Computed values

Task: estimate the PET-OMAD-S (machine-learned potential) result for MgB2C2 (P-3m1).
Answer: mean atomic volume 7.3 A^3/atom